Calculated properties

transition-state theory on r2SCAN+rVV10 run on F/W(110) (single adatom) (remark: this method missed its lab check on barriers) finished: adatom hop rate per path along the second-easiest diffusion direction at 25 °C = 4.8e+09 s⁻¹, adatom hop rate per path along the second-easiest diffusion direction at 100 °C = 2e+10 s⁻¹, adatom hop rate per path along the second-easiest diffusion direction at 250 °C = 9.7e+10 s⁻¹, adatom hop rate per path along the second-easiest diffusion direction at 400 °C = 2.4e+11 s⁻¹
transition-state theory on RPBE with rev-vdW-DF2's prefactor run on single Cu atom adsorbed on clean RuO₂(110) (remark: the same calculation in r2SCAN+rVV10 missed its lab check on barriers; the slab's magnetism may be an artefact) finished: adatom hop rate per path along the second-easiest diffusion direction at 25 °C = 3.4 s⁻¹, adatom hop rate per path along the second-easiest diffusion direction at 100 °C = 960 s⁻¹, adatom hop rate per path along the second-easiest diffusion direction at 250 °C = 600000 s⁻¹, adatom hop rate per path along the second-easiest diffusion direction at 400 °C = 2.1e+07 s⁻¹
transition-state theory on HSE06//r2SCAN+rVV10 with r2SCAN+rVV10's prefactor run on single Au atom adsorbed on clean GaN(101̄0) (remark: the same calculation in r2SCAN+rVV10 missed its lab check on barriers) finished: adatom hop rate per path along the second-easiest diffusion direction at 25 °C = 58 s⁻¹, adatom hop rate per path along the second-easiest diffusion direction at 100 °C = 8700 s⁻¹, adatom hop rate per path along the second-easiest diffusion direction at 250 °C = 2.6e+06 s⁻¹, adatom hop rate per path along the second-easiest diffusion direction at 400 °C = 6.2e+07 s⁻¹
transition-state theory on RPBE with PBEsol's prefactor run on Ru self-adatom on Ru(101̄0) (remark: the same calculation in r2SCAN+rVV10 missed its lab check on barriers; functionals disagree on its spin; the slab's magnetism may be an artefact) finished: adatom hop rate per path along the second-easiest diffusion direction at 25 °C = 1.3e-06 s⁻¹, adatom hop rate per path along the second-easiest diffusion direction at 100 °C = 0.0058 s⁻¹, adatom hop rate per path along the second-easiest diffusion direction at 250 °C = 83 s⁻¹, adatom hop rate per path along the second-easiest diffusion direction at 400 °C = 17000 s⁻¹
transition-state theory on HSE06//r2SCAN+rVV10 with r2SCAN+rVV10's prefactor run on single P atom adsorbed on clean InP(110) (remark: the same calculation in r2SCAN+rVV10 missed its lab check on barriers) finished: adatom hop rate per path along the second-easiest diffusion direction at 25 °C = 0.0015 s⁻¹, adatom hop rate per path along the second-easiest diffusion direction at 100 °C = 2.3 s⁻¹, adatom hop rate per path along the second-easiest diffusion direction at 250 °C = 9800 s⁻¹, adatom hop rate per path along the second-easiest diffusion direction at 400 °C = 1e+06 s⁻¹
transition-state theory on PBEsol with r2SCAN+rVV10's prefactor run on single As atom adsorbed on clean InAs(110) (remark: the same calculation in r2SCAN+rVV10 missed its lab check on barriers) finished: adatom hop rate per path along the second-easiest diffusion direction at 25 °C = 0.0061 s⁻¹, adatom hop rate per path along the second-easiest diffusion direction at 100 °C = 5.9 s⁻¹, adatom hop rate per path along the second-easiest diffusion direction at 250 °C = 15000 s⁻¹, adatom hop rate per path along the second-easiest diffusion direction at 400 °C = 1.1e+06 s⁻¹
transition-state theory on RPBE with r2SCAN+rVV10's prefactor run on Mo/Cu(110) (single adatom, 3% biaxial compression) (remark: not checked against measurements; the adatom is metastable, as it's lower once it enters or rearranges the surface; the adatom is partly embedded, or the surface buckles under it) finished: adatom hop rate per path along the second-easiest diffusion direction at 25 °C = 1.1e-10 s⁻¹, adatom hop rate per path along the second-easiest diffusion direction at 100 °C = 4.4e-06 s⁻¹, adatom hop rate per path along the second-easiest diffusion direction at 250 °C = 0.75 s⁻¹, adatom hop rate per path along the second-easiest diffusion direction at 400 °C = 600 s⁻¹
transition-state theory on PBEsol run on Pd/Pt(110) (single adatom) (remark: the same calculation in r2SCAN+rVV10 missed its lab check on barriers) finished: adatom hop rate per path along the second-easiest diffusion direction at 25 °C = 1e-13 s⁻¹, adatom hop rate per path along the second-easiest diffusion direction at 100 °C = 1.3e-08 s⁻¹, adatom hop rate per path along the second-easiest diffusion direction at 250 °C = 0.0088 s⁻¹, adatom hop rate per path along the second-easiest diffusion direction at 400 °C = 15 s⁻¹
transition-state theory on PBEsol with r2SCAN+rVV10's prefactor run on a single Cu adatom on Al(110) (remark: the same calculation in r2SCAN+rVV10 missed its lab check on barriers; the adatom is metastable, as it's lower once it enters or rearranges the surface) finished: adatom hop rate per path along the second-easiest diffusion direction at 25 °C = 2e-08 s⁻¹, adatom hop rate per path along the second-easiest diffusion direction at 100 °C = 0.00025 s⁻¹, adatom hop rate per path along the second-easiest diffusion direction at 250 °C = 11 s⁻¹, adatom hop rate per path along the second-easiest diffusion direction at 400 °C = 4300 s⁻¹
transition-state theory on r2SCAN+rVV10 run on single Si atom adsorbed on clean orthorhombic NiSi(010) (Pnma axes, b shortest) (remark: this method missed its lab check on barriers; the thin slab distorts; the surface is metastable, as it has a lower form) finished: adatom hop rate per path along the second-easiest diffusion direction at 25 °C = 1.9e-10 s⁻¹, adatom hop rate per path along the second-easiest diffusion direction at 100 °C = 6.5e-06 s⁻¹, adatom hop rate per path along the second-easiest diffusion direction at 250 °C = 1.0 s⁻¹, adatom hop rate per path along the second-easiest diffusion direction at 400 °C = 760 s⁻¹
transition-state theory on PBEsol run on Ru/Mo(100) (single adatom) (remark: the same calculation in r2SCAN+rVV10 missed its lab check on barriers; a lower route may have been missed; a lower site may have been missed) finished: adatom hop rate per path along the second-easiest diffusion direction at 25 °C = 2.4e-11 s⁻¹, adatom hop rate per path along the second-easiest diffusion direction at 100 °C = 9.7e-07 s⁻¹, adatom hop rate per path along the second-easiest diffusion direction at 250 °C = 0.17 s⁻¹, adatom hop rate per path along the second-easiest diffusion direction at 400 °C = 140 s⁻¹
transition-state theory on HSE06//r2SCAN+rVV10 with r2SCAN+rVV10's prefactor run on single Ag atom adsorbed on clean AlN(101̄0) (remark: the same calculation in r2SCAN+rVV10 missed its lab check on barriers) finished: adatom hop rate per path along the second-easiest diffusion direction at 25 °C = 160 s⁻¹, adatom hop rate per path along the second-easiest diffusion direction at 100 °C = 19000 s⁻¹, adatom hop rate per path along the second-easiest diffusion direction at 250 °C = 4.6e+06 s⁻¹, adatom hop rate per path along the second-easiest diffusion direction at 400 °C = 9.4e+07 s⁻¹
transition-state theory on HSE06//r2SCAN+rVV10 with r2SCAN+rVV10's prefactor run on single Si adatom on bare Si(100), with buckled dimers (p(2×2)) (remark: the same calculation in r2SCAN+rVV10 missed its lab check on barriers; probably depends on the cell's size) finished: adatom hop rate per path along the second-easiest diffusion direction at 25 °C = 3.9e-09 s⁻¹, adatom hop rate per path along the second-easiest diffusion direction at 100 °C = 8.9e-05 s⁻¹, adatom hop rate per path along the second-easiest diffusion direction at 250 °C = 8.2 s⁻¹, adatom hop rate per path along the second-easiest diffusion direction at 400 °C = 4700 s⁻¹
transition-state theory on RPBE with rev-vdW-DF2's prefactor run on single Rh atom adsorbed on the bare (001) surface of W₂N in the tetragonal β-Mo₂N structure (remark: the same calculation in r2SCAN+rVV10 missed its lab check on barriers; the surface is metastable, as it has a lower form) finished: adatom hop rate per path along the second-easiest diffusion direction at 25 °C = 8.5e-11 s⁻¹, adatom hop rate per path along the second-easiest diffusion direction at 100 °C = 2.4e-06 s⁻¹, adatom hop rate per path along the second-easiest diffusion direction at 250 °C = 0.27 s⁻¹, adatom hop rate per path along the second-easiest diffusion direction at 400 °C = 170 s⁻¹
transition-state theory on r2SCAN+rVV10 with RPBE's prefactor run on Cu/Co(101̄0) (single adatom) (remark: this method missed its lab check on barriers) finished: adatom hop rate per path along the second-easiest diffusion direction at 25 °C = 0.077 s⁻¹, adatom hop rate per path along the second-easiest diffusion direction at 100 °C = 37 s⁻¹, adatom hop rate per path along the second-easiest diffusion direction at 250 °C = 43000 s⁻¹, adatom hop rate per path along the second-easiest diffusion direction at 400 °C = 2.2e+06 s⁻¹
transition-state theory on r2SCAN+rVV10 run on a single Cu adatom on Ge(100)-(2×1), with one H on each dimer atom (remark: this method missed its lab check on barriers; the adatom is metastable, as it's lower once it enters or rearranges the surface) finished: adatom hop rate per path along the second-easiest diffusion direction at 25 °C = 830000 s⁻¹, adatom hop rate per path along the second-easiest diffusion direction at 100 °C = 1.6e+07 s⁻¹, adatom hop rate per path along the second-easiest diffusion direction at 250 °C = 4.4e+08 s⁻¹, adatom hop rate per path along the second-easiest diffusion direction at 400 °C = 2.8e+09 s⁻¹
transition-state theory on RPBE with rev-vdW-DF2's prefactor run on isolated H adatom on clean β-Mo₂N(001) (remark: the same calculation in r2SCAN+rVV10 missed its lab check on barriers) finished: adatom hop rate per path along the second-easiest diffusion direction at 25 °C = 4.6e+07 s⁻¹, adatom hop rate per path along the second-easiest diffusion direction at 100 °C = 6e+08 s⁻¹, adatom hop rate per path along the second-easiest diffusion direction at 250 °C = 1.1e+10 s⁻¹, adatom hop rate per path along the second-easiest diffusion direction at 400 °C = 5.6e+10 s⁻¹
transition-state theory on RPBE with rev-vdW-DF2's prefactor run on a single Cu adatom on bare cubic TaN(100), distorted (remark: the same calculation in r2SCAN+rVV10 missed its lab check on barriers; a soft, vacancy-free slab, unlike the real crystal) finished: adatom hop rate per path along the second-easiest diffusion direction at 25 °C = 3.6e+08 s⁻¹, adatom hop rate per path along the second-easiest diffusion direction at 100 °C = 2e+09 s⁻¹, adatom hop rate per path along the second-easiest diffusion direction at 250 °C = 1.4e+10 s⁻¹, adatom hop rate per path along the second-easiest diffusion direction at 400 °C = 4.3e+10 s⁻¹